Calculated properties

Crystal; Symmetry; Case; Functional; Remark; Result; lab value
monoclinic TaF₃Br; #12; -; GW (G0W0 from HSE06); -; calculated band-gap energy 4.73 eV; -
trigonal SiSb₄Se₇; #164; -; optB88-vdW; doubtful: the gap is so narrow that the bands may be crossed or inverted; calculated band-gap energy 0.11 eV; -
tetragonal FeRuPt₄Ni₄; #99; +0.75% biaxial strain in the (110) plane; r2SCAN; -; net magnetic moment μ 0.78 Bohr magnetons per atom; -
tetragonal Pr₂Zr₂O₅S₂; #139; -1.5% biaxial strain in the (001) plane; PBEsol; -; net magnetic moment μ 0.36 Bohr magnetons per atom; -
hexagonal HfSSe; #186; +1.5% uniaxial strain along [1-100], other dimensions held; LDA; -; "strain energy Es 1.837 meV atom⁻¹; stress along the uniaxial loading direction (positive for tension) 1.998 GPa"; -
monoclinic zirconium titanate; #13; -2% biaxial strain in the (010) plane; r2SCAN; -; "mh* (harmonic average over directions) 1.865 m_e; strain energy Es 12.76 meV atom⁻¹; avg. in-plane stress (+ = tension) -9.595 GPa"; -
orthorhombic RuGa₂; #70; +1% biaxial strain in the (001) plane, other dimensions held; QSGW; -; calculated minimum direct band gap 1.588 eV; -
hexagonal YRu₃B₂; #191; -; r2SCAN; -; near-Fermi-level density of states (DOS, window half-width ≈ 0.2 eV) 0.625 states/eV per atom; -
orthorhombic sodium thiophosphate; #31; -; LDA; doubtful: it includes the strain energy of another functional's geometry; formation energy from the elements -0.90 eV per atom; -
tetragonal tin dioxide; #87; +3.38% shear strain between [100] and [001]; rigid-ion Morse (force field); -; "strain energy Es 4.159 meV atom⁻¹; shear stress component 2.617 GPa"; -
tetragonal La₂GaTe; #123; -; r²SCAN+D4; -; "near-Fermi-level density of states (DOS, window half-width ≈ 0.2 eV) 0.788 states/eV per atom; average Fermi velocity 3.476 10⁵ m/s"; -
tetragonal molybdenum trioxide; #113; -; PBEsol; doubtful; calculated band-gap energy 1.05 eV; MoO3 (Pnma): band gap 2.9 eV